Task: estimate the r2SCAN result for monoclinic FeAuO (No. 8).
Answer: log moment slope with log volume 0.21 and hydrostatic bulk modulus 55.5 GPa

Q: What does r2SCAN give for tetragonal NaAgGa₂S₄ (No. 82)?
A: The band centre from the valence band top (filled shells, S 3p) is -2.39 eV.

Q: What does r2SCAN give for rhombohedral PaVCo₂H₆ (No. 166)?
A: The magnetisation is 0.59 T and the spin polarisation at Fermi level is 70 %.

Q: What does r2SCAN give for TbTc2 (P63/mmc)?
A: The resistivity times mean free path along worst axis is 14.2 ×10⁻¹⁶ Ω m².